According to revPBE, TaFe2 in No. 227 has a density of states within about 0.2 eV of the Fermi level of 1.156 states/eV per atom, a spin polarisation near the Fermi level of -38.11 % and a largest spin moment on one atom of 1.621 μB.
At the LDA level, EuPbTi2O6 in No. 121 (on the lattice of BaEuTi2O6) shows a density of states within about 0.2 eV of the Fermi level of 0.591 states/eV per atom, a spin polarisation near the Fermi level of 67.49 % and a largest spin moment on one atom of 6.472 μB.
According to PBE, a sheet of TaSnSe2S2 has a density of states within about 0.2 eV of the Fermi level of 0.368 states/eV per atom.
According to rev-vdW-DF2, Si5C3 in No. 6 (+2% uniaxial strain along [100], other dimensions held) has a density of states within about 0.2 eV of the Fermi level of 0.131 states/eV per atom, an energy relative to the unstrained cell of 5.037 meV/atom and a uniaxial stress, positive in tension of 6.106 GPa.
At the LAK level, RuCoAl2 in No. 123 (+6.75% shear strain between [110] and [001]) shows a density of states within about 0.2 eV of the Fermi level of 0.423 states/eV per atom, a mean Fermi velocity of 5.033 10⁵ m/s, an energy relative to the unstrained cell of 24.70 meV/atom and a shear stress of 9.248 GPa.
At the LAK level, LiMo3O4 in Cmmm (at 20 GPa) shows a density of states within about 0.2 eV of the Fermi level of 0.442 states/eV per atom.
According to PBEsol, L12 Ni3Pt in Pm-3m has a density of states within about 0.2 eV of the Fermi level of 1.627 states/eV per atom, a spin polarisation near the Fermi level of -64.31 %, a shear modulus (Hill average) of 102.5 GPa, a Young's modulus (Hill average) of 268.6 GPa, an elastic constant C11 of 320.2 GPa and an elastic constant C12 of 194.7 GPa.
According to PBEsol, a two-dimensional structure of CuO (cupric oxide) has a density of states within about 0.2 eV of the Fermi level of 0.435 states/eV per atom.
According to LDA, ordered NbS1.5Te0.5 in No. 156 has a density of states within about 0.2 eV of the Fermi level of 0.940 states/eV per atom.
At the LDA level, Zr2TiC3 in No. 139 shows a density of states within about 0.2 eV of the Fermi level of 0.144 states/eV per atom.
At the PBE level, VCuO2 in P63/mmc (at 3 GPa) shows a density of states within about 0.2 eV of the Fermi level of 0.641 states/eV per atom and a spin polarisation near the Fermi level of 96.04 %.
At the rSCAN level, InLiO in No. 123 (+4.5% biaxial strain in the (110) plane) shows a density of states within about 0.2 eV of the Fermi level of 0.142 states/eV per atom, an energy relative to the unstrained cell of 21.61 meV/atom and a mean in-plane stress, positive in tension of 5.832 GPa.
According to PBE, EuFe2PAs in No. 107 (-2.4% uniaxial strain along [100]) (remark: doubtful) has a density of states within about 0.2 eV of the Fermi level of 0.896 states/eV per atom and a spin polarisation near the Fermi level of 38.40 %.
According to r²SCAN+rVV10, InAl2Bi3 in P3m1 has a density of states within about 0.2 eV of the Fermi level of 0.485 states/eV per atom.
According to PBE, B11 TiCu (-2% uniaxial strain along [001]) has a density of states within about 0.2 eV of the Fermi level of 0.602 states/eV per atom, a mean Fermi velocity of 3.620 10⁵ m/s, an energy relative to the unstrained cell of 2.328 meV/atom and a uniaxial stress, positive in tension of -2.415 GPa.
According to PBEsol, WS3 (tungsten trisulfide) in No. 63 has a density of states within about 0.2 eV of the Fermi level of 0.342 states/eV per atom.
At the r2SCAN level, Sr2ScReO6 in No. 225 (+1.5% biaxial strain in the (001) plane) shows a density of states within about 0.2 eV of the Fermi level of 0.284 states/eV per atom.
At the SCAN level, Pd3Cu3Sn2 in No. 25 shows a density of states within about 0.2 eV of the Fermi level of 0.332 states/eV per atom.
At the optB88-vdW level, NiV2S4 in C2/m (+1.12% shear strain between [100] and [010]) shows a density of states within about 0.2 eV of the Fermi level of 0.758 states/eV per atom, an energy relative to the unstrained cell of 0.258 meV/atom and a shear stress of 0.486 GPa.
At the GFN1-xTB (tight binding) level, MoPtSe4 in No. 12 (remark: doubtful: it relaxed to a cell whose proportions differ from the given one's by over 8%) shows a density of states within about 0.2 eV of the Fermi level of 0.790 states/eV per atom.
According to TPSS, FeCoPtNi in No. 47 has a density of states within about 0.2 eV of the Fermi level of 0.565 states/eV per atom, a mean Fermi velocity of 4.298 10⁵ m/s, a spin polarisation near the Fermi level of -33.80 % and a largest spin moment on one atom of 2.893 μB.
At the SCAN level, β-tin silicon in No. 141 shows a density of states within about 0.2 eV of the Fermi level of 0.333 states/eV per atom and a mean Fermi velocity of 13.20 10⁵ m/s.
According to PBE+D3(BJ), VReS2Te2 in No. 187 has a density of states within about 0.2 eV of the Fermi level of 0.534 states/eV per atom.
At the PBE level, Hf4Al2CN in No. 164 (+0.5% biaxial strain in the (0001) plane) shows a density of states within about 0.2 eV of the Fermi level of 0.359 states/eV per atom.